Calculated properties

formula  symmetry  system  theory  remark  result
otherwise H-covered 4H-SiC(11-20)  -  reaction F* + H* → HF(g) (recombinative desorption) at two bonded surface atoms (Si-F and C-H), 1.07 nm² cell  r2SCAN+rVV10  this method missed its lab check on barriers  activation barrier 3.98 eV; reverse barrier (from the adsorbed products) 0.05 eV; overall barrier (largest rise from any state to a later one, desorption included) 4.56 eV
ZrSiO4  I41/amd  N on O's site next to a vacancy of O, charge 0, spin 1/2, about Cs symmetry, nucleus: Si with 4 O at 1.63 to 1.65 Å, 5.54 Å from the atom with the most spin  DD-PBE0 on HSE06 geometries  this charge is never the stable one  net spin on the atom (in its Voronoi cell) 0.003 electrons
gaseous SiCl2(OH)2  -  name: dichlorodihydroxysilane  binary-encounter-Bethe (BEB) theory on Hartree-Fock orbitals with an ωB97M-V threshold  this method missed its lab check  peak total electron-impact ionization cross section 11.3 Å²
AlN(10-10) with one NH$_{2}$ on each surface Al atom and one H on each surface N atom  -  surface N atom (bonded to H and Al, and to Si of the adsorbate; accepting an H bond from N, donating an H bond to N; level with the adsorbate-free surface's top heavy atom) beside the adsorbed product of the step N-H* + SiH3(NiPr2) → N-SiH3* + HNiPr2, coverage 1.08 per nm²  PBEsol ΔSCF on r2SCAN+rVV10 geometries  its lab check passed, but had no case like this; the product may have lower forms  core-level N 1s binding energy (from the vacuum level of the adsorbate-free surface, calibrated to one measured line) 401.51 eV; core-level N 1s binding-energy shift (relative to the substrate's own line) 0.57 eV
V_N–H complex near the Al$_{2}$O$_{3}$/GaN(0001) interface  -  4.1 Å into the GaN from interface 1, the Ga face, (0001), of GaN against Al2O3  hybrid DFT (HSE06)  one site in one model; a metastable level; this method missed its lab check  transition level above valence band of GaN (+1/0) 1.98 eV
AbA BaB AcA CaC stacking configuration of 4-layer MoS$_{2}$  -  sites lettered from the bottom, anions in capitals  rev-vdW-DF2  not checked against measurements; this method probably binds layers somewhat too strongly  interlayer binding energy (per interface) 22.73 meV/Å²
O$_{2}$* → 2O* step on Ir(111) precovered with N,N'-dimethylacetamidinate (Me-amd) at 2.5 per nm²  -  1.61 nm² cell, Me-amd: N,N'-dimethylacetamidinate  harmonic transition-state theory on rev-vdW-DF2  this method missed its lab check on clean surfaces' barriers  log10 of the backward rate constant in s⁻¹ (300 °C, per site at unit coverages) -5.7
cluster of 5 Co atoms on adsorbate-free Si(100) in the p(2×2) buckled-dimer reconstruction  -  lowest form found, unreacted with the surface  rev-vdW-DF2  the same calculation in r2SCAN+rVV10 missed its lab check; an atom lies within the surface; rests on an intact structure that is metastable against reacting with the surface  energy per atom relative to the bulk metal 0.46 eV
amorphous In-Ga-Zn-O (In:Ga:Zn = 3:1:2)  -  O atom (bonded to 2 In and 2 Zn; 3.10 Å from the defect) at two interstitial H from a split H2 (charge 0; as one H on metal and a hydroxyl; the metals nearest to either H are Zn at 1.6 Å, Zn at 1.9 Å, Ga at 2.3 Å, Zn at 2.5 Å and In at 2.7 Å)  LAK on r2SCAN geometries  such values missed their lab check; a learned potential made the glass; includes a lasting rearrangement of the glass  quadrupole coupling C_Q of ¹⁷O -1.94 MHz
niobium trialuminide  I4/mmm  D022 structure, under a constant hydrostatic pressure of 8 GPa, in tension along [100], other stresses relaxed, stress and strain counted from the hydrostatic state  DFT (r2SCAN)  not checked against measurements; approximate; only a few wavevectors were tested  true stress at the first instability (by a soft phonon) 27.9 GPa; engineering tensile strain at the first instability 14.4 %
AlSb (110) surface, otherwise clean  -  reaction AsH3(g) + CH3* → AsH2* + CH4(g) (exchange with a surface group; the molecule's H atom bonds to the surface group's C atom, and the rest of the molecule stays on the surface) at a surface Al atom, a neighbouring Sb bears H, 1.61 nm² cell  HSE06-D3(BJ)//r2SCAN+rVV10  not checked against measurements  adsorption energy before reaction (negative if bound) -1.10 eV; reaction energy (from the separated reactants to the separated products) -0.93 eV; reaction energy (from the separated reactants to the adsorbed products, before desorption) -1.22 eV; desorption energy of the gaseous product 0.29 eV
hafnium dioxide  Pca2$_{1}$  W dopant on a Hf site (WHf), charge -2, spin 1, about C1 symmetry, nucleus: O with 3 Hf at 2.12 to 2.24 Å and 1 W at 2.20 Å, 2.2 Å from the atom with the most spin  r2SCAN on HSE06 geometries  this charge is never the stable one; the electron may be partly the host's own  quadrupole coupling eQVzz/h of ¹⁷O 1.40 MHz; net spin on the atom (in its Voronoi cell) 0.074 electrons